First-principles data

At the RPA@r2SCAN level, CaPtBi₂ (space group P-6m2, hexagonal) (remark: doubtful: it includes the strain energy of another functional's geometry) shows an energy of mixing from CaBi and PtBi in the P63/mmc structure of 207.4 meV/atom.